Computed values

We ran transition-state theory on optB88-vdW//r2SCAN+rVV10 on tetrakis(dimethylamido)hafnium adsorbed on a full inhibitor layer of butanethiol (bound by BuSH → C4H9* + S* + ½ H2; 2.7 per nm²) on bare W(110) (1.48 nm² cell) (remark: not checked against measurements; with estimated vibrations) and found that its activation energy of non-dissociative desorption at 250 °C (Arrhenius) is 0.98 eV, its base-10 logarithm of the rate constant for desorption of the intact molecule in s⁻¹ at 150 °C is 7.3, its base-10 logarithm of the rate constant for desorption of the intact molecule in s⁻¹ at 250 °C is 9.6 and its base-10 logarithm of the rate constant for desorption of the intact molecule in s⁻¹ at 350 °C is 11.1.
We ran r2SCAN+rVV10 on Ag_5 cluster on the clean α-Al2O3(0001) surface (most favorable adsorption geometry found, cluster unreacted with the surface) (remark: this method missed its lab check; the flat form isn't level) and found that its binding energy per atom relative to isolated adatoms (positive = bound) is 1.19 eV, its energy cost of splitting off one atom as an isolated adatom is 1.26 eV, its ΔE per atom relative to bulk metal is 1.10 eV, its E_bind per atom, free-atom reference (positive = stable) is 2.08 eV and its energy to split into supported clusters of 3 and 2 atoms is 1.33 eV.
When an O atom (bonded to 1 In and 3 Ga at 1.88 to 2.33 Å) in a-In-Ga-O (cation ratio In:Ga = 1:1) (sample 4, generated by quenching, no defect introduced) is calculated with HSE06 on r2SCAN geometries (remark: such values missed their lab check; a learned potential made the glass; the sign means little, as η is near 1), the oxygen-17 quadrupolar coupling C_Q is 3.28 MHz.
We ran r2SCAN+rVV10 on wurtzite ZnO doped with 25% Mg on the cation sites (zero stress, one Zn36Mg12O48 special quasirandom structure (SQS), single-domain) (remark: not checked against measurements) and found that its piezoelectric stress constant e33 is 1.41 C/m2, its piezoelectric stress constant e31 is -0.66 C/m2, its piezoelectric stress constant e15 is -0.50 C/m2 and its effective e31 of a clamped film is -1.43 C/m2.